Within RPBE//rev-vdW-DF2, CH3CH2OH adsorbed on Mo(110) precovered with 8.9 Cl per nm² (1.12 nm² cell) (remark: the same calculation in rev-vdW-DF2 missed its lab check on clean surfaces) is found to have an adsorption energy ΔE_ads (exothermic negative) of 0.19 eV.